rearranged form of bare monoclinic HfO2(001), then modified (added HCl: 2.8 per nm²), recoil ejection of HfCl from the surface, kick along the outward normal to the group HfCl as a whole, which has 5 Hf-O bonds to the surface and whose Hf lies 2.05 Å below the highest atom, 1.06 nm² cell at 0 K, one trajectory after a recoil of 17.85 eV; r2SCAN molecular dynamics; angle of departure from the surface normal as the recoiling HfClO(OH) comes clear: 35 °; in-plane translational energy of HfClO(OH) on leaving the surface: 0.70 eV; internal kinetic energy of HfClO(OH) at the moment of escape: 0.76 eV; slab kinetic energy as HfClO(OH) clears the surface: 1.87 eV; displacement of the most displaced slab atom as the departing HfClO(OH) clears the surface: 2.43 angstrom